At the HISS level, oxygen interstitial in melt-quenched amorphous InGaZnO₄ (3 K/ps) (at a site where it rests at charge 0 as a peroxide ion, with O bonded to Ga at 1.98 Å, In at 2.39 Å, In at 2.48 Å, and O bonded to Zn at 2.09 Å, Zn at 2.12 Å, Ga at 2.13 Å, Fermi level at the conduction band minimum, against ½O2) (remark: a learned potential made the glass; not checked against measurements, and a related check on crystals missed; a single hole may be bound too weakly; one site in one model) shows an energy required to form the defect in charge state -1 of 0.25 eV.
At the rev-vdW-DF2 level, CH2C(CH)O adsorbed on Ir(111) shows a net Bader charge of the adsorbate of -0.36 e, an adsorption-induced work function change at a coverage of one adsorbate per 1.03 nm² of 0.29 eV and a highest unscaled harmonic adsorbate frequency ω_max of 3005 cm-1.
At the DFT (PBEsol) level, the exchange of a solute Cu atom with a neighboring Rh vacancy in Rh (space group Fm3̄m, cubic) (hop length 2.69 Å, hop vector (0, 0.5, 0.5) in units of the lattice vectors a, b, c) (remark: not checked against measurements) shows a migration barrier of 0.94 eV.
At the r2SCAN+rVV10 level, the etch step (*N)2(*NH)SiCl + H2O(g) → (*N)2(*NH)Si(OH) + HCl(g) (H2O replacing Cl) on β-Si3N4(0001) with 6.0 Cl and 6.0 NH per nm² (1.50 nm² cell) shows a newly formed Si–O bond distance in the product state of 1.63 Å.